Calculated properties

When loss of one H atom from adsorbed Si2H6 to the surface, forming SiH3SiH2* and H*, on Si-terminated WSi2(112) in the tetragonal phase is calculated with harmonic transition-state theory on r2SCAN+rVV10//rev-vdW-DF2 (remark: the same calculation in rev-vdW-DF2 missed its lab check on barriers), the base-10 logarithm of the forward reaction rate constant in s⁻¹ at 200 °C is 9.5, the base-10 logarithm of the forward reaction rate constant in s⁻¹ at 300 °C is 9.9, the base-10 logarithm of the forward reaction rate constant in s⁻¹ at 400 °C is 10.2, the common logarithm of the rate constant of the back reaction in s⁻¹ per site, at 300 °C and unit coverages is -1.9 and the log10 of the reactive uptake coefficient per gas-surface collision at T = 300 °C is -2.2. We ran harmonic transition-state theory on RPBE//rev-vdW-DF2 on the reaction Ta(N(CH3)2)4(NH)* → Ta(N(CH3)2)3(NH)* + N(CH3)2* on N-terminated ε-TaN(10-11) (remark: no saddle, as the path falls straight to the products) and found that its base-10 logarithm of the forward reaction rate constant in s⁻¹ at 200 °C is 12.7, its base-10 logarithm of the forward reaction rate constant in s⁻¹ at 300 °C is 12.8, its base-10 logarithm of the forward reaction rate constant in s⁻¹ at 400 °C is 12.8 and its common logarithm of the rate constant of the back reaction in s⁻¹ per site, at 300 °C and unit coverages is -10.1. When the reaction TiBr* + H* → Ti* + HBr* on Si-terminated TiSi(210) (axes b < c < a) is calculated with harmonic transition-state theory on rev-vdW-DF2 (remark: this method missed its lab check on barriers; no saddle, and the path may rise further), the log10(kf/s⁻¹) at 200 °C, per site at unit coverages is -11.6, the log10(kf/s⁻¹) at 300 °C, per site at unit coverages is -7.1, the log10(kf/s⁻¹) at 400 °C, per site at unit coverages is -3.9 and the common logarithm of the rate constant of the back reaction in s⁻¹ per site, at 300 °C and unit coverages is 12.4. When the surface step AlH(CH3)2Cl* + RhCl2* → AlH(CH3)Cl* + Rh(CH3)Cl2* on the Al/Rh-terminated (110) face of RhAl is calculated with harmonic transition-state theory on rev-vdW-DF2 (remark: this method missed its lab check on barriers; a bond is so stretched that an adsorbate may be little more than its pieces; the barrier may be far too high, as the path may not begin at the reactant's lowest pose), the log10(kf/s⁻¹) at 200 °C, per site at unit coverages is 0.7, the log10(kf/s⁻¹) at 300 °C, per site at unit coverages is 2.8 and the log10(kf/s⁻¹) at 400 °C, per site at unit coverages is 4.2.